DFT results

transition-state theory on r2SCAN+rVV10 predicts that an isolated In adatom on H-covered Ru(0001) (1 ML H, fcc sites) (remark: this method missed its lab check on barriers; only a scale, as the barrier is under 3 kT) has a rate per path of hopping in the easiest direction (100 °C) of 1e+11 s⁻¹, a rate per path of hopping in the easiest direction (250 °C) of 2e+11 s⁻¹ and a rate per path of hopping in the easiest direction (400 °C) of 3e+11 s⁻¹.
RPBE//r2SCAN+rVV10 gives the reaction Al(hfac)2* + F* + Hhfac(g) → Al(hfac)3* + HF(g) at a top Al atom (originally bonded to 6 F) on α-AlF3(01-12) at its sixfold-coordinated site (1.92 nm² cell) (remark: not checked against measurements; a state may be metastable) a reaction energy of the ligand's uptake of 1.84 eV.
r2SCAN+rVV10//rev-vdW-DF2 predicts that decomposition of W(CH3)6* to W(CH3)5* + CH3* on t-WSi2(112) with Si termination and a precoverage of 14.5 Si/nm² (1.24 nm² cell) (remark: the same calculation in rev-vdW-DF2 missed its lab check on clean surfaces' barriers; an adsorbed state may be short-lived; the search may have missed a lower arrangement of the layer) has an activation barrier from the adsorbed reactant of 0.69 eV.
HSE06-D3(BJ)//r2SCAN+rVV10 gives the reaction AlCl3(g) → AlCl2* + Cl* (dissociative adsorption; the two halves go to the two atoms of one dimer) at whichever two nearby dimer atoms give the lowest path (bare Si and bare Si) on clean Si(001)-(2×1) surface (2.36 nm² cell) (remark: not checked against measurements) an adsorption energy before reaction (negative if bound) of -2.34 eV, a reaction energy (from the separated reactants to the product) of -2.16 eV and a reaction energy (from the separated reactants to the product, at the best site found) of -2.45 eV.
DFT-HSE06 gives Hf on the Ga site (Hf_Ga) in ordered Ga0.5Al0.5Sb (space group P-4m2) (an ordered alloy, with the pure elements as reservoirs) (remark: a hybrid suits this metal reservoir poorly; not checked against measurements) a formation energy with Fermi level in mid gap of 1.42 eV, a most stable charge with Fermi level in mid gap of 1 e, a formation energy with Fermi level at valence band top (charge +1) of 0.87 eV and a formation energy with Fermi level at valence band top (charge 0) of 1.67 eV.
LAK on r2SCAN geometries gives an O atom (bonded to 4 Zn; 3.54 Å from the defect) at an O vacancy holding two H (charge +2; as one H on metal and a hydroxyl; the missing O was bonded to 3 In and 1 Zn; nearest metals In at 2.1 Å, In at 2.1 Å, Zn at 2.5 Å, In at 2.6 Å and Zn at 3.2 Å) in amorphous In-Ga-Zn oxide (In:Ga:Zn = 2:1:3) (remark: such values missed their lab check; a learned potential made the glass; the sign means little, as η is near 1) a quadrupole coupling C_Q of ¹⁷O of 1.58 MHz.
DFT-r2SCAN gives an O atom (bonded to 2 Ga and 1 Zn; 3.64 Å from the defect) at an O vacancy holding one H (charge +1; as H on metal; the missing O was bonded to 2 Ga and 1 Zn; nearest metals Ga at 1.7 Å, Zn at 2.0 Å, Ga at 2.5 Å, Zn at 2.9 Å and Ga at 3.1 Å) in amorphous gallium-zinc oxide (2:1 Ga:Zn) (remark: such values missed their lab check; a learned potential made the glass; includes a lasting rearrangement of the glass) a quadrupole coupling C_Q of ¹⁷O of 6.04 MHz and a field-gradient asymmetry η of 0.41.
PBEsol on rescaled r2SCAN geometries predicts that a N interstitial defect (N_i) in HfB2 (space group P6/mmm) (under 1 bar of N2, if no compound forms) (remark: not checked against measurements) has a log10 of the solubility in N atoms per host atom (100 °C) of -52.0, a log10 of the solubility in N atoms per host atom (400 °C) of -30.7 and a log10 of the solubility in N atoms per host atom (800 °C) of -20.8.